pseudowollastonite-type SrGeO3 (C2/c), holes / HSE06 + SOC / thermoelectric power at 300 K and a carrier density of 1e+18 cm⁻³: 707 uV/K / thermoelectric power at 300 K and a carrier density of 1e+19 cm⁻³: 509 uV/K / thermoelectric power at 300 K and a carrier density of 1e+20 cm⁻³: 312 uV/K / thermoelectric power at 300 K and a carrier density of 1e+21 cm⁻³: 125 uV/K
Ca2Ga2SiO6(OH)2 (I-42m), holes / HSE06 + SOC (remark: The holes are so heavy that they may hop rather than move in bands, which the calculation assumes) / thermoelectric power at 300 K and a carrier density of 1e+18 cm⁻³: 785 uV/K / thermoelectric power at 300 K and a carrier density of 1e+19 cm⁻³: 586 uV/K / thermoelectric power at 300 K and a carrier density of 1e+20 cm⁻³: 387 uV/K / thermoelectric power at 300 K and a carrier density of 1e+21 cm⁻³: 184 uV/K